Calculated properties

Compound; Symmetry; Case; Method; Remark; Surface energy [J m-2]; experiment
(010) SiTi surface; Cmmm; slab thickness = 8.4 Å; PET-OMAD-S (machine-learned potential); -; 1.3; -
(100) polar orthorhombic O2Zr surface; -; slab thickness = 10.5 Å; PBEsol; -; 1.4; O2Zr (amorphous): mean surface energy = 0.7 J/m² (surface enthalpy, derived from calorimetric data)
(11-20) Al2AsSb surface; R3m; slab thickness = 8.5 Å; PET-OMAD-S (machine-learned potential); -; 0.6; -
NbAs2; C2/m; (100) surface, 8.1 Å film; PBEsol; -; 1.6; -
(11-20) CdFNZn surface; P3m1; slab thickness = 10.2 Å; PBEsol; -; 0.6; -
(010) Al3Cu surface; C2/m; slab thickness = 8.4 Å; EAM (force field); -; 1.3; -
VNbO4; P-421m; (100) surface, 7.1 Å film; MACE-MPA-0 (machine-learned potential); -; 0.9; -
(100) Al6AsP3Sb2 surface; C2; slab thickness = 6.1 Å; PBE; -; 0.7; -
(010) LuZr surface; Cm; slab thickness = 6.6 Å; PBEsol; -; 1.5; -
Zr2CSe; R-3m; (11-20) surface, 5.2 Å film; PBEsol; -; 2.0; -
TiVSi4; P2/c; (001) surface, 8.1 Å film; LDA; doubtful: it includes the strain energy of another functional's geometry; 2.6; -
SrRu2As2; I4/mmm; (100) surface, 6.3 Å film; PBEsol; -; 1.6; -